DFT-r2SCAN run on RhCoTiSi [Cmmm, No. 65], 2/2 superlattice finished: average DOS within approximately ±0.4 eV of the Fermi level = 0.600 states/eV per atom